## amorphous Ga-Zn oxide (Ga:Zn = 5:1), Ga atom (neighbours O at 1.86, 1.87, 1.92 and 1.93 Å; H at 1.74 Å; nearest metal Ga at 2.89 Å; 1.74 Å from the defect) at an O vacancy holding one H (charge 0; as H on metal; the missing O was bonded to 2 Ga and 2 Zn; nearest metals Zn at 1.8 Å, Ga at 1.9 Å, Ga at 2.0 Å, Zn at 2.2 Å and Ga at 3.3 Å)
LAK on r²SCAN geometries results
remark: not checked against measurements; a learned potential made the glass; it may ionize in a larger cell; the isotropic part lacks core polarization; this form is never the stable one in HSE06
⁶⁹Ga Fermi-contact hyperfine constant: 211 MHz
smallest-magnitude ⁶⁹Ga A-tensor principal value: 199 MHz
intermediate-magnitude principal value of the ⁶⁹Ga hyperfine tensor: 200 MHz
largest-magnitude ⁶⁹Ga A-tensor principal component: 235 MHz

## amorphous-phase InGaZnO4, Ga atom (neighbours O at 1.79, 1.84 and 1.85 Å; nearest metal Zn at 2.97 Å; 2.17 Å from the defect) at an O vacancy holding one H (charge 0; as H on metal; the missing O was bonded to 2 Ga and 2 Zn; nearest metals Zn at 1.7 Å, Zn at 2.0 Å, Ga at 2.2 Å, Ga at 2.4 Å and Zn at 3.4 Å)
r²SCAN results
remark: not checked against measurements; a learned potential made the glass; this method's Ga and In couplings were 30 to 70% too small in two measured radicals; the isotropic part lacks core polarization; this form is never the stable one in HSE06
⁶⁹Ga Fermi-contact hyperfine constant: 654 MHz
smallest-magnitude ⁶⁹Ga A-tensor principal value: 597 MHz
intermediate-magnitude principal value of the ⁶⁹Ga hyperfine tensor: 607 MHz
largest-magnitude ⁶⁹Ga A-tensor principal component: 757 MHz